Simulation summary

Task: estimate the r²SCAN+rVV10 result for the neutral V_Cu defect in CsLiCu2Br4 [I222] (32-atom supercell).
Answer: largest spin moment on one atom 0.402 μB

Task: estimate the LDA result for ZrMoO4 [I41/amd].
Answer: largest spin moment on one atom 1.190 μB

Task: estimate the HSE12 result for Au substituting for Pt in BaSrPt [F-43m] (1 in 8).
Answer: largest spin moment on one atom 0.043 μB

Q: What does MS1 give for BaCuCrTe3 [P21/m]?
A: The largest spin moment on one atom is 3.166 μB.

Task: estimate the r²SCAN-L result for Nb substituting for Si in β-Si3N4 [P63/m] (4.17% Nb) (remark: doubtful: differences from other cells or methods may come from unequal k-meshes, smearings or other settings).
Answer: largest spin moment on one atom 0.678 μB

Task: estimate the HSE12 result for CsVI3(10-10) surface [P63/mmc] (6.9 Å thick layer) (remark: not the ground state).
Answer: largest spin moment on one atom 2.821 μB

Task: estimate the r2SCAN result for the Mn_Rh defect in InRhF6 [R-3] (site fraction 1/4).
Answer: largest spin moment on one atom 3.784 μB

Q: What does r2SCAN give for Ba3Ru2NiO9 [P-3m1] (remark: not the ground state)?
A: The largest spin moment on one atom is 1.730 μB.

Task: estimate the HSE06+D3(BJ) result for NbWV2S5Te3 [Pm] (remark: doubtful: the run may have ended in a false, metastable or unconverged electronic or spin state).
Answer: largest spin moment on one atom 1.541 μB

Q: What does mBEEF give for γ-CuMoO4?
A: The largest spin moment on one atom is 0.691 μB.

Task: estimate the HSE06+D3(BJ) result for the P_Se defect (next to 2 Hf and 1 V) in Hf2ZrV2Se10 [C2/m] (5% P substitution).
Answer: largest spin moment on one atom 1.811 μB

Q: What does BEEF-vdW give for TiMnO4 [P2/c] (remark: not the ground state)?
A: The largest spin moment on one atom is 2.686 μB.

Q: What does PBEsol give for MnCu2TeO6 [R3] (remark: doubtful)?
A: The largest spin moment on one atom is 2.365 μB.

Q: What does PBEsol give for a film with its surfaces parallel to the (0001) planes of Li2NiO2 (thickness t ≈ 10 Å)?
A: The largest spin moment on one atom is 1.492 μB.

Task: estimate the r2SCAN result for the Ge_As defect in Mn3As [P21/m] (site fraction 1/8) (remark: doubtful).
Answer: largest spin moment on one atom 4.061 μB

Task: estimate the r²SCAN0 result for Ca3CoMnO6 [R-3c].
Answer: largest spin moment on one atom 2.953 μB

Q: What does HSE06 give for MgCu3O4 [Cmmm]?
A: The largest spin moment on one atom is 0.779 μB.

Q: What does PBEsol give for the neutral V_Br defect in a sheet of BiSeBr (36-atom supercell) (remark: doubtful: differences from other cells or methods may come from unequal k-meshes, smearings or other settings)?
A: The largest spin moment on one atom is 0.091 μB.

Task: estimate the r²SCAN+D3(BJ)-ATM result for a two-dimensional (2D) nanosheet of V2CdBr6 [C2/m] (2-layer) (remark: not the ground state).
Answer: largest spin moment on one atom 2.710 μB

Q: What does PBEsol give for CuCrS2(11-20) surface [R3m] (3.5 Å thick layer)?
A: The largest spin moment on one atom is 2.677 μB.

Q: What does rVV10 give for a two-dimensional (2D) nanosheet of low-temperature CrI3 (2-layer)?
A: The largest spin moment on one atom is 2.977 μB, the magnetocrystalline anisotropy (positive for an easy axis) is 0.119 meV/atom, the magnetocrystalline anisotropy per area of the film (positive for an easy axis) is 0.728 mJ/m² and the orbital moment of the most magnetic element is 0.077 μB.

As measured, NiTiO3 (ilmenite, R-3) has an ordered moment of 2.25 μB (for Ni).
Q: What does BEEF-vdW give for NiTiO3 [R3c] (remark: not the ground state)?
A: The largest spin moment on one atom is 1.525 μB.

Task: estimate the r2SCAN result for V substituting for Sc (site 3 of 3) in B-type Sc2O3 [C2/m] (1 in 12) (remark: doubtful: two programs disagree under PBEsol).
Answer: largest spin moment on one atom 1.808 μB

Task: estimate the HSE12 result for NiGaSn2O6 [R3].
Answer: largest spin moment on one atom 1.727 μB